Calculations on aluminum bromide (AlBr3) (space group P21/c, No. 14) with r²SCAN+rVV10 yield a density of states effective mass for electrons of 0.41 m₀, a conduction-band effective DOS at room temperature of 6.5e+18 cm^-3, an E_CB2 − E_CB1 of 0.44 eV, a hole effective mass mp* of 3.9 m₀, a mh* (DOS) of 6.2 m₀ and a valence band effective density of states Nv at room temperature of 3.9e+20 cm^-3.
With r²SCAN+rVV10, we obtain for difluorochloronium hexafluoroarsenate ((ClF2)(AsF6)) (space group C2/c, No. 15) a density of states effective mass for electrons of 10 m₀, a conduction-band effective DOS at room temperature of 8.3e+20 cm^-3, an E_CB2 − E_CB1 of 0.00 eV, a hole effective mass mp* of 17 m₀, a mh* (DOS) of 15 m₀ and a valence band effective density of states Nv at room temperature of 1.5e+21 cm^-3.
With r²SCAN, we obtain for MgCu2P4 (space group Fddd, No. 70) a density of states effective mass for electrons of 0.32 m₀, a conduction-band effective DOS at room temperature of 4.4e+18 cm^-3, an E_CB2 − E_CB1 of 0.24 eV, a hole effective mass mp* of 0.53 m₀, a mh* (DOS) of 0.82 m₀ and a valence band effective density of states Nv at room temperature of 1.9e+19 cm^-3.
Calculations on PmCuOS (space group P4/nmm, No. 129) with r²SCAN yield a density of states effective mass for electrons of 0.39 m₀, a conduction-band effective DOS at room temperature of 6.1e+18 cm^-3, an E_CB2 − E_CB1 of 0.29 eV, a hole effective mass mp* of 1.3 m₀, a mh* (DOS) of 2.8 m₀ and a valence band effective density of states Nv at room temperature of 1.1e+20 cm^-3.
Calculations on LaGd3V4O16 (space group C222, No. 21) with r²SCAN yield a density of states effective mass for electrons of 0.92 m₀, a conduction-band effective DOS at room temperature of 2.2e+19 cm^-3, a separation between the lowest conduction band and the next one of the same spin of 0.32 eV, an energy distance to the bottom of the conduction band of opposite spin of 0.03 eV, a hole effective mass mp* of 4.6 m₀ and a mh* (DOS) of 8.1 m₀.
With r²SCAN, we obtain for Y5AgS8 (space group I-4, No. 82) a density of states effective mass for electrons of 1.2 m₀, a conduction-band effective DOS at room temperature of 3.4e+19 cm^-3, an E_CB2 − E_CB1 of 0.17 eV, a hole effective mass mp* of 1.4 m₀, a mh* (DOS) of 3.1 m₀ and a valence band effective density of states Nv at room temperature of 1.4e+20 cm^-3.
Calculations on CsCdP (space group P4/nmm, No. 129) with r²SCAN+rVV10 yield a density of states effective mass for electrons of 0.37 m₀, a conduction-band effective DOS at room temperature of 5.5e+18 cm^-3, an E_CB2 − E_CB1 of 0.64 eV, a hole effective mass mp* of 0.56 m₀, a mh* (DOS) of 1.8 m₀ and a valence band effective density of states Nv at room temperature of 5.8e+19 cm^-3.
Calculations on Bi4Te3Se3 (space group R3m, No. 160) with r²SCAN+rVV10 yield a density of states effective mass for electrons of 0.20 m₀, a conduction-band effective DOS at room temperature of 2.3e+18 cm^-3, an E_CB2 − E_CB1 of 0.50 eV, a hole effective mass mp* of 0.38 m₀, a mh* (DOS) of 0.34 m₀ and a valence band effective density of states Nv at room temperature of 5e+18 cm^-3.
Calculations on MgAs2Se4 (space group R-3m) with r²SCAN+rVV10 yield a density of states effective mass for electrons of 0.28 m₀, a conduction-band effective DOS at room temperature of 3.6e+18 cm^-3, an E_CB2 − E_CB1 of 0.60 eV, a hole effective mass mp* of 1.4 m₀, a mh* (DOS) of 3.8 m₀ and a valence band effective density of states Nv at room temperature of 1.9e+20 cm^-3.
Calculations on TlVBr2F (space group P4/mmm, No. 123) with r²SCAN+U+rVV10 yield a density of states effective mass for electrons of 0.26 m₀, a conduction-band effective DOS at room temperature of 3.3e+18 cm^-3, a separation between the lowest conduction band and the next one of the same spin of 1.04 eV, a hole effective mass mp* of 7.2 m₀, a mh* (DOS) of 15 m₀ and a valence band effective density of states Nv at room temperature of 1.5e+21 cm^-3.
Calculations on Mg2As2O5 (space group P-1, No. 2) with r²SCAN yield a density of states effective mass for electrons of 2.4 m₀, a conduction-band effective DOS at room temperature of 9.3e+19 cm^-3, an E_CB2 − E_CB1 of 0.47 eV, a hole effective mass mp* of 3.7 m₀, a mh* (DOS) of 4.5 m₀ and a valence band effective density of states Nv at room temperature of 2.4e+20 cm^-3.
With r²SCAN+rVV10, we obtain for K3Sc2UTe6 (space group C2/m) a density of states effective mass for electrons of 1.3 m₀, a conduction-band effective DOS at room temperature of 3.9e+19 cm^-3, a separation between the lowest conduction band and the next one of the same spin of 0.01 eV, a hole effective mass mp* of 18 m₀, a mh* (DOS) of 11 m₀ and a valence band effective density of states Nv at room temperature of 8.7e+20 cm^-3.
With r²SCAN+rVV10, we obtain for ZrSnO3 (space group R-3, No. 148) a density of states effective mass for electrons of 7.3 m₀, a conduction-band effective DOS at room temperature of 4.9e+20 cm^-3, an E_CB2 − E_CB1 of 0.04 eV, a hole effective mass mp* of 0.60 m₀, a mh* (DOS) of 0.60 m₀ and a valence band effective density of states Nv at room temperature of 1.2e+19 cm^-3.
Calculations on RbTi4O8 (space group Cm) with r²SCAN+U yield a density of states effective mass for electrons of 8.4 m₀, a conduction-band effective DOS at room temperature of 6.2e+20 cm^-3, a separation between the lowest conduction band and the next one of the same spin of 0.05 eV, a hole effective mass mp* of 9.3 m₀, a mh* (DOS) of 8.0 m₀ and a valence band effective density of states Nv at room temperature of 5.7e+20 cm^-3.
Calculations on Ba2Ti3Nb4O18 (space group P21/c, No. 14) with r²SCAN yield a density of states effective mass for electrons of 1.6 m₀, a conduction-band effective DOS at room temperature of 4.9e+19 cm^-3, an E_CB2 − E_CB1 of 0.16 eV, a hole effective mass mp* of 12 m₀, a mh* (DOS) of 13 m₀ and a valence band effective density of states Nv at room temperature of 1.2e+21 cm^-3.
With r²SCAN, we obtain for Na3BiCr2S6 (space group C2/m, No. 12) a density of states effective mass for electrons of 1.6 m₀, a conduction-band effective DOS at room temperature of 5.3e+19 cm^-3, a separation between the lowest conduction band and the next one of the same spin of 0.11 eV, an energy distance to the bottom of the conduction band of opposite spin of 0.85 eV, a hole effective mass mp* of 3.1 m₀ and a mh* (DOS) of 2.2 m₀.